First-principles data

rigid-ion Morse (force field) run on ZnTiO3 (Cmc21) (remark: doubtful: it relaxed to a cell whose proportions differ from the given one's by over 8%) finished: lowest q = 0 optical phonon frequency ν_opt (minus sign if imaginary) = 65.07 cm⁻¹
DFT-PBEsol run on Mn₃Mo (Immm, no. 71) finished: lowest q = 0 optical phonon frequency ν_opt (minus sign if imaginary) = 140.5 cm⁻¹
PET-OMat-S+D3(BJ) (machine-learned potential) run on KAlSi (P6₃/mmc, no. 194) finished: lowest q = 0 optical phonon frequency ν_opt (minus sign if imaginary) = 67.71 cm⁻¹, lattice thermal conductivity (κxx + κyy + κzz)/3 at 300 K = 7.904 W/m·K, κ_lat ⊥ c at 300 K = 10.59 W/m·K, lattice thermal conductivity in the c direction at 300 K = 2.531 W/m·K, orientation-averaged phonon thermal conductivity at 300 K for isotopically pure material = 8.040 W/m·K
DFT-HSE06 run on NiCuIn₄ (P4/mmm, no. 123), 3 GPa finished: lowest q = 0 optical phonon frequency ν_opt (minus sign if imaginary) = 77.77 cm⁻¹
DFT (LDA) run on α-tin monosulfide (Pnma, no. 62), ε = -2.25% along [010], all other strain components zero (remark: doubtful: it relaxed to a cell whose proportions differ from the given one's by over 8%) finished: lowest q = 0 optical phonon frequency ν_opt (minus sign if imaginary) = 39.51 cm⁻¹
DFT (LDA) run on BiSeO (I4/mmm, no. 139) finished: lowest q = 0 optical phonon frequency ν_opt (minus sign if imaginary) = 56.75 cm⁻¹
PET-OMat-S (machine-learned potential) run on Y₃ScC₂Te₂ (P3m1, no. 156) finished: lowest q = 0 optical phonon frequency ν_opt (minus sign if imaginary) = 68.62 cm⁻¹
HISS run on NaAgCdSiTe₄ (I4̄, no. 82), lattice parameters set to NaAgZnSiTe₄ values finished: lowest q = 0 optical phonon frequency ν_opt (minus sign if imaginary) = 13.25 cm⁻¹
SevenNet-l3i5 (machine-learned potential) run on osmium disilicide (OsSi₂) (P4/mmm, no. 123) finished: lowest q = 0 optical phonon frequency ν_opt (minus sign if imaginary) = 180.0 cm⁻¹
DFT-r2SCAN run on Ti₅Si (Cmmm, no. 65) finished: lowest q = 0 optical phonon frequency ν_opt (minus sign if imaginary) = 138.9 cm⁻¹
DFT-PBEsol run on chalcopyrite-type zinc silicon phosphide finished: lowest q = 0 optical phonon frequency ν_opt (minus sign if imaginary) = 101.5 cm⁻¹, lattice thermal conductivity (κxx + κyy + κzz)/3 at 300 K = 26.73 W/m·K, κ_lat ⊥ c at 300 K = 25.97 W/m·K, lattice thermal conductivity in the c direction at 300 K = 28.24 W/m·K, orientation-averaged phonon thermal conductivity at 300 K for isotopically pure material = 27.68 W/m·K
DFT-PBEsol run on TaV2MoP4 (Pmm2) finished: lowest q = 0 optical phonon frequency ν_opt (minus sign if imaginary) = 83.46 cm⁻¹, electron-phonon mass enhancement parameter λ = 0.223, average distance an electron travels between collisions at 300 K = 7.102 nm
DFT-HSE06 run on MgHg₂S₃ (Cc, no. 9), under uniaxial strain of +3.6% in the [010] direction finished: lowest q = 0 optical phonon frequency ν_opt (minus sign if imaginary) = 27.15 cm⁻¹
DFT-PBEsol run on Ir₇In (Fm3̄m, no. 225) finished: lowest q = 0 optical phonon frequency ν_opt (minus sign if imaginary) = 85.53 cm⁻¹
DFT-HSE06 run on AgCNS (Pnnm, no. 58) finished: lowest q = 0 optical phonon frequency ν_opt (minus sign if imaginary) = 17.43 cm⁻¹
DFT-r2SCAN run on BeZnGe2N4 (I-4), at 3 GPa finished: lowest q = 0 optical phonon frequency ν_opt (minus sign if imaginary) = 204.8 cm⁻¹, mean electronic dielectric constant ε∞ = 5.252, n∞ (orientational average) = 2.292, refractive index difference ne − no = 0.029
DFT-PBEsol run on Na₃ScP₂O₈ (C2/m, no. 12) finished: lowest q = 0 optical phonon frequency ν_opt (minus sign if imaginary) = 65.42 cm⁻¹, mean electronic dielectric constant ε∞ = 2.889, n∞ (orientational average) = 1.700
DFT-r2SCAN run on strontium indate (SrIn₂O₄) (P2₁, no. 4) finished: lowest q = 0 optical phonon frequency ν_opt (minus sign if imaginary) = 45.59 cm⁻¹, mean electronic dielectric constant ε∞ = 4.005, n∞ (orientational average) = 2.001
DFT-PBEsol run on VAg₂ (Cmcm, no. 63) (remark: not the ground state) finished: lowest q = 0 optical phonon frequency ν_opt (minus sign if imaginary) = 88.35 cm⁻¹
PET-MAD-S 1.6 (machine-learned potential) run on SiGe₄C (P3m1, no. 156) finished: lowest q = 0 optical phonon frequency ν_opt (minus sign if imaginary) = 66.38 cm⁻¹
DFT-HSE06 run on C40 vanadium disilicide, +2% (112̄0) biaxial strain finished: lowest q = 0 optical phonon frequency ν_opt (minus sign if imaginary) = 167.4 cm⁻¹
MACE-MPA-0 (machine-learned potential) run on Ni₂AlSi₂ (P3̄m1, no. 164) finished: lowest q = 0 optical phonon frequency ν_opt (minus sign if imaginary) = 130.2 cm⁻¹
DFT-r2SCAN run on AgIn₂PSe₂ (I4̄m2, no. 119) finished: lowest q = 0 optical phonon frequency ν_opt (minus sign if imaginary) = 29.94 cm⁻¹, lattice thermal conductivity (κxx + κyy + κzz)/3 at 300 K = 1.728 W/m·K, κ_lat ⊥ c at 300 K = 2.140 W/m·K, orientation-averaged phonon thermal conductivity at 300 K for isotopically pure material = 1.735 W/m·K
WC run on YNiHgGe2 (I-4m2), +2.25% biaxial strain in the (001) plane finished: lowest q = 0 optical phonon frequency ν_opt (minus sign if imaginary) = -47.93 cm⁻¹
PET-OMAD-S (machine-learned potential) run on lanthanum oxybromide (LaOBr) (P4/nmm, no. 129), 1.5 GPa finished: lowest q = 0 optical phonon frequency ν_opt (minus sign if imaginary) = 65.94 cm⁻¹
DFT-r2SCAN run on HgBe₅S₃Se₃ (P3m1, no. 156) finished: lowest q = 0 optical phonon frequency ν_opt (minus sign if imaginary) = 28.40 cm⁻¹
SevenNet-0 (machine-learned potential) run on IrRhPt₁₀ (I4/mmm, no. 139), 1.5 GPa finished: lowest q = 0 optical phonon frequency ν_opt (minus sign if imaginary) = 42.46 cm⁻¹
DFT-HSE06 run on ScAg3As2O8 (C2/m), at 8 GPa finished: lowest q = 0 optical phonon frequency ν_opt (minus sign if imaginary) = -46.06 cm⁻¹
DFT-r2SCAN run on FeB-type HfSi (Pnma), +3.38% shear strain between [010] and [100] finished: lowest q = 0 optical phonon frequency ν_opt (minus sign if imaginary) = 107.4 cm⁻¹
DFT-HSE06 run on dinickel boride (Ni₂B) (I4/mcm, no. 140) finished: lowest q = 0 optical phonon frequency ν_opt (minus sign if imaginary) = 136.4 cm⁻¹
DFT (LDA) run on NbCuAl (P6₃/mmc, no. 194) finished: lowest q = 0 optical phonon frequency ν_opt (minus sign if imaginary) = 24.43 cm⁻¹
DFT-HSE06 run on trinickel silicide (Ni₃Si) (Pm3̄m, no. 221), +4.5% [110]/[001] shear strain finished: lowest q = 0 optical phonon frequency ν_opt (minus sign if imaginary) = 182.9 cm⁻¹